Crystal  Symmetry  System  Method  Remark  Result  expt.
K  Im-3m  (111) surface, 7.6 Å film  r²SCAN  doubtful: it includes the strain energy of another functional's geometry  surface energy γ 0.14 J m-2  K (bcc, Im-3m): mean surface energy 0.149 J/m²
(112̄0) Al₂Ga₂SbAs₃ surface  R3m, No. 160  10.4 Å thick  PBE0  -  calculated smallest valence-to-conduction band gap at the same k-point 2.197 eV  -